Calculated properties

We ran DFT (PBEsol) on InAg2Bi (Pm) (at 8 GPa) and found that its electronic DOS in a window of about ±0.2 eV centered on the Fermi energy is 0.325 states/eV per atom and its Fermi velocity averaged over the Fermi surface is 8.782 10⁵ m/s.
We ran r2SCAN+D3(BJ)-ATM on Be3ZnSeTe3 (R3m) and found that its atomic volume is 22.4 Å^3/atom.
When CsTlAg2Br3Cl (P1) is calculated with r2SCAN meta-GGA, the hole effective mass m_h* harmonically averaged over directions is 0.890 m₀ and the highest Γ-point phonon frequency of the simulation cell is 263.7 cm⁻¹.
When Gd2N (R-3m) is calculated with r2SCAN meta-GGA (remark: without LO-TO splitting), the maximum zone-center phonon frequency (no LO-TO splitting) is 363 cm⁻¹.
We ran DFT-LDA on BaSrB2S5 (P1) (remark: doubtful: it includes the strain energy of another functional's geometry) and found that its E_form is -1.24 eV/atom.
We ran PBEsol+SOC on TiMoGe (Pmm2) (on the lattice of TiNbGe) and found that its calculated band gap is 0.00 eV.
When In3Se (R-3m) is calculated with DFT (PBEsol), the E_form is -0.20 eV/atom.
We ran r2SCAN meta-GGA on Mg2LaZn2 (I4/mmm) (-3% biaxial strain in the (110) plane) and found that its electronic DOS in a window of about ±0.2 eV centered on the Fermi energy is 0.798 states/eV per atom and its mean biaxial stress (tension positive) is -3.172 GPa.
When CoRh7 (Fm-3m) is calculated with r2SCAN meta-GGA (remark: not the ground state), the electronic DOS in a window of about ±0.2 eV centered on the Fermi energy is 1.031 states/eV per atom, the spin polarization ratio near the Fermi energy is -9.26 % and the highest spin magnetic moment among all atomic sites is 2.331 Bohr magnetons.
When Cs5F4Br (C2/m) is calculated with PET-MAD-S 1.6 (machine-learned potential), the softest optical mode frequency at q = 0 (negative if unstable) is 31.25 cm⁻¹.
We ran B3PW91 on Tl2PdHgCl6 (C2/m) (+3% shear strain between [001] and [010]) and found that its calculated minimum direct band gap is 3.248 eV.
We ran optB86b-vdW on Rb2H2Te (C2/c) and found that its m_e* is 1.79 m₀.